{"compound": "tetragonal CuAlS₂", "space_group": "I4̄2d, tetragonal", "system": "using the CuAlSe₂ cell parameters", "method": "hybrid DFT (HSE06)", "theoretical smallest direct gap [eV]": 1.808, "measured": "unstrained CuAlS2 (chalcopyrite, I-42d): band gap 3.49 eV"}
{"compound": "hexagonal TaVCo₆", "space_group": "P6̄m2, hexagonal", "method": "DFT (PBEsol)", "volume [Å³ per atom]": 11}
{"compound": "tetragonal ordered Ba₀.₅Sr₀.₅NbO₃", "space_group": "P4/mmm, tetragonal", "method": "DFT (r2SCAN)", "formation energy [eV per atom]": -3.2}
{"compound": "cubic LaB₆", "space_group": "Pm3̄m, cubic", "method": "MACE-MPA-0 (machine-learned potential)", "shear modulus (Hill average) [GPa]": 104.3, "Young's modulus (Hill average) [GPa]": 267.0, "elastic constant C11 [GPa]": 417.9, "elastic constant C12 [GPa]": 94.18, "elastic constant C44 [GPa]": 77.16, "measured": "Young's modulus 400 GPa, C11 474 GPa (single crystal, 200 K, ultrasonic), C12 18 GPa (single crystal, 200 K, ultrasonic), C44 90.1 GPa (single crystal, 300 K, sound velocity)"}